## hydrogen-covered AlN(000-1), reaction Zn(C2H5)2(g) + H* → ZnC2H5* + C2H6(g) (exchange with a surface group; the molecule's C atom bonds to the surface group's H atom, and the rest of the molecule stays on the surface) at a surface N atom, 3/4-monolayer H on the top-layer atoms, 1.00 nm² in-plane cell
transition-state theory on RPBE//r2SCAN+rVV10 results
remark: not checked against measurements
log10 of the reaction rate per free site (s⁻¹) from the gas phase at 1 Torr and 1100 °C: -3.1
log10 of the reaction rate per free site (s⁻¹) from the gas phase at 1 Torr and 1350 °C: -2.3
log10 of the reaction rate per free site (s⁻¹) from the gas phase at 1 Torr and 1600 °C: -1.8

## Al at the Σ19 (331)[1-10] symmetric tilt grain boundary in fcc Cu, substitutional solute on the Cu site, 0.9 atoms nm⁻²
DFT (r2SCAN) results
nearest-neighbor Al-Cu distance (shortest): 2.54 angstrom
Q_Bader of solute Al: 1.60 e
segregation-induced normal expansion of the grain boundary, relative to the undecorated boundary: 0.02 angstrom

## non-crystalline In–Ga–Zn oxide with [In]:[Ga]:[Zn] = 1:2:1, O atom (bonded to 2 Ga and 2 Zn; 3.07 Å from the defect) at interstitial H (charge +1; as a hydroxyl; nearest metals Ga at 2.4 Å, Ga at 2.4 Å, Zn at 2.6 Å, Zn at 2.7 Å and In at 2.8 Å)
DFT (r2SCAN) results
remark: such values missed their lab check; a learned potential made the glass
C_Q(¹⁷O): -3.08 MHz
quadrupolar asymmetry: 0.17

## Sr/Ta co-doped orthorhombic Pbcn Hf0.5Zr0.5O2 with 3.12% Sr and 6.25% Ta on the cation sites, fully relaxed, single Zr15Hf14Ta2SrO64 SQS
r2SCAN+rVV10 results
remark: not checked against measurements
calculated VBM–CBM gap (counting any defect levels): 4.62 eV

## reaction Ru(C2H5)Cp(CO)2* → Ru(C2H4)Cp(CO)2* + H* on Ru(10-15) precovered with 11.8 H per nm², supercell area of 1.69 nm²
harmonic transition-state theory on RPBE//rev-vdW-DF2 results
remark: the barrier may be too high, as the path starts above the reactants' lowest state; may be too fast, as any rise to the separated fragments isn't counted; the reactant is unbound in this method, so this means little
decadic logarithm of the forward rate coefficient in s⁻¹ at 200 °C: -2.3
decadic logarithm of the forward rate coefficient in s⁻¹ at 300 °C: 0.2
decadic logarithm of the forward rate coefficient in s⁻¹ at 400 °C: 2.0

## Si2H6 on Ru/Si-terminated RuSi(110) (CsCl type) with 7.2 Cl/nm² precoverage, supercell area of 0.97 nm²
rev-vdW-DF2 results
remark: this method missed its lab check on clean surfaces; the surface itself rearranges; the layer rearranges into a higher form than its reference, and a lower one may exist
adsorption energy E_ads (negative = bound): -1.81 eV

## diamond (carbon), (v_C–Sn_C) defect complex, N↑ − N↓ equivalent to 1 μB at q = +1 and 2 μB at q = 0
DFT (r2SCAN) results
mass-weighted atomic displacement between the relaxed +1 and 0 charge states: 0.11 amu^½ Å
largest atom displacement on changing charge state, +1/0: 0.01 angstrom

## co-substituted antipolar Pbca-ZrO2 with Sc at a cation fraction of 3.12% and H at an anion fraction of 1.56%, fully relaxed, single Zr31ScO63H SQS
r2SCAN+rVV10 results
effective coordination number of Sc: 7.0
average bond distance of Sc to its bonded neighbors: 2.156 angstrom
effective coordination number of Zr: 6.8
average bond distance of Zr to its bonded neighbors: 2.148 angstrom
effective coordination number of O: 3.5
average bond distance of O to its bonded neighbors: 2.146 angstrom

## a-Al2O3/a-InGaZnO4 stack, O atom (bonded to 1 H at 1.00 Å and 3 Ga at 1.95 to 2.12 Å; bonded to the added H; 4.1 Å into the amorphous InGaZnO4 from the interface) at N on O's site with added H (charge +6; 3.7 Å into the amorphous InGaZnO4 from the interface) in a stack
HSE06 ΔSCF results
remark: atoms' shifts narrowly missed their lab check; one small model of the interface; includes a wider rearrangement of the stack; an unsure alignment; atoms move off their sites
O 1s binding energy shift relative to the average inside the defect-free amorphous InGaZnO4: 3.56 eV

## amorphous SiBCN (hydrogen content 8 at.%, cell composition Si28B24N54C8H10), reaction B-C + CH3OH → B-OCH3 + H-C of one molecule with one B-C bond, one representative reaction site, r(B–C) = 1.6 Å, first shell of attacked B: 2 N + 1 C, of leaving C: 2 B + 2 Si, at 92°, 118° and 121° from the C–B bond
rev-vdW-DF2 on r2SCAN+rVV10 geometries results
remark: barely checked against measurements; the glass is a bond-switching model; this glass's gap and easiest reactions may be those of defects; probably about 0.2 eV too low, to judge by coupled cluster on molecules
E(TS) − E(free molecule) − E(empty glass): 2.47 eV

## gas-phase dissociative electron attachment e⁻ + PMe2(NEtMe) → PMe2⁻ + NEtMe
ωB97M-V//ωB97X-D3(BJ) results
remark: not checked against measurements
thermochemical threshold Eth(0 K): 2.36 eV

## monoclinic hafnium oxide [P21/c], (Ta_Hf–N_O) defect complex, oxygen site having 4 hafnium neighbours, mean distance 2.20 Å, excess of spin-up over spin-down worth 0 μB at charge 0 and 1 μB at charge -1
DFT (r2SCAN) results
remark: from an extrapolated curve; such values missed their lab check
Franck–Condon shift dFC in charge state -1, from the geometry of charge state 0: 0.65 eV
Huang–Rhys factor S for relaxation in charge state -1 from the geometry of charge state 0: 13

## zinc-blende GaSb [F-43m], Nb on Ga's site
hybrid DFT (HSE06) results
only stable charge state: 0.00 e

## film of SiO2 on (110) Si0.75Ge0.25 fully strained to Si, Si atom (bonded to 1 F at 1.62 Å and 3 Si at 2.34 to 2.37 Å; bonded to the added F; 1.0 Å into the Si0.75Ge0.25 from the interface) at a Si dangling bond (backed by three Si, a centre of the Pb family) with added F (charge 0; 0.3 Å into the Si0.75Ge0.25 from the interface) in a stack
hybrid DFT (HSE06) results
remark: one small model of the interface
Si IAO charge (ground state): 0.57 e

## gas-phase electron-impact dissociative ionization LaCl2(NiPr2) + e⁻ → NiPr2⁺ (rearranged) + LaCl2 + 2e⁻
B2GP-PLYP-D3(BJ)//ωB97X-D3(BJ) results
remark: not checked against measurements
thermochemical threshold Eth(0 K): 8.46 eV

## a-InGaZnO4 (6.9 OH/nm²), N atom (bonded to 2 C and Ta; accepting an H bond from O; one of 2 alike) of intact adsorbed Ta(NMe2)5, surface concentration Γ = 0.86 nm⁻²
PBEsol ΔSCF on r2SCAN+rVV10 geometries results
remark: not checked against measurements; one small patch, and a learned potential made the glass; the surface is metastable, as it has a lower form; at best metastable, as a reacted form is lower
N 1s core-level shift referenced to N with 2 C neighbours and one Ta neighbour in Ta(NMe2)5 vapour, averaged over 5 such atoms: -0.09 eV

## beta-gallium oxide, point defect Se_O, O site of threefold coordination with two octahedrally coordinated Ga neighbors, +2 charge state, Se displaced off the site, without scattering by free carriers, defect density 1×10^20 cm^-3
r2SCAN + T-matrix and Boltzmann transport results
remark: this method missed its lab check on dopants that give free carriers; the defect's scattering is probably a little low; the longest shear waves are probably too slow
mean phonon-defect scattering rate at 1 THz (force-constant perturbation only): 1.7 ns⁻¹

## a free-standing (10-11) film of 6 cation layers cut from hexagonal (P-3m1) La2O3, indexed on a 3.9 × 3.9 × 6.1 Å cell, 2×1 cell, with 5 H2O taken up on each face per 55 Å² cell
r2SCAN+rVV10 results
remark: not checked against measurements
excess energy over bulk hexagonal (P-3m1) and gas-phase H2O at 0 K: -256.7 meV per cation

## subsurface N migration toward the (100) surface of Ir, 1.7 N nm⁻², initial state: lowest-energy site 2.15–4.3 Å deep, final state: lowest-energy site ≤ 2.15 Å deep
rev-vdW-DF2 results
remark: not checked against measurements; the real surface reconstructs, unlike this one; the saddle leads to a state with a displaced host atom; not the effective barrier, as the route passes a lower minimum that would trap the atom
energy of the saddle point relative to the starting site, without zero-point energy: 1.82 eV

## O3 adsorbed on β-Si3N4(0001) with 6.0 Cl and 6.0 NH per nm², coverage 0.67 per nm², reacted: O3Cl (with Cl from the surface, on Si)
HSE06-D3//r2SCAN+rVV10 results
remark: not checked against measurements; other products may be lower
ΔE_ads, reactive, from the gas phase (exothermic < 0): -0.39 eV

## AlSb(110) surface without adsorbates, reaction GaCl3(g) → GaCl2* + Cl* (dissociative adsorption; GaCl2 goes to the Sb atom and Cl to the Al atom) at two bonded surface atoms (bare Al and bare Sb), 1.61 nm² supercell
rev-vdW-DF2//r2SCAN+rVV10 results
remark: r2SCAN+rVV10 missed its lab check on barriers; the saddle may be that of another motion
activation energy with respect to the adsorbed reactant: 0.48 eV
energy of the transition state above the separated reactants: -1.86 eV

## SiH4 adsorbed on Si-terminated PtSi(011) (axes b < a < c) precovered with 3.8 CH2CHCH2 per nm², 1.58 nm² cell
RPBE//rev-vdW-DF2 results
remark: the same calculation in rev-vdW-DF2 missed its lab check on clean surfaces
adsorption energy E_ads (negative = bound): 0.21 eV
ΔE_ads relative to the clean surface (positive = weaker adsorption): 0.08 eV

## the transition state of the gas-phase oxidative addition MoCl4 + Cl2 → MoCl6, triplet path
ωB97X-D3(BJ) results
imaginary frequency magnitude: 770 1/cm
total Hirshfeld charge of the reactant 1 fragment: -0.11 e
excess of spin-up over spin-down electrons on the first reactant's atoms: 1.58

## gas-phase dissociation MgCl(NEtMe)⁺ → Mg(NEtMe)⁺ (rearranged) + Cl
ωB97M-V//ωB97X-D3(BJ) results
remark: not checked against measurements
dissociation energy at 0 K: 4.04 eV